First-principles data

fergusonite LaNbO4 (C2/c), at 8 GPa by PBEsol => first-shell La bond distance (max.) 2.510 Å, ΔV/V -5.273 %